Computed values

formula, space group, functional, remark, ΔH_mix relative to BaN6 (P21/m) and CaN6 (P21/m) [meV per atom]
ordered Ba0.5Ca0.5N6, Pm, HSE06, doubtful: the cell and its end members may not have kept one structure, 20.36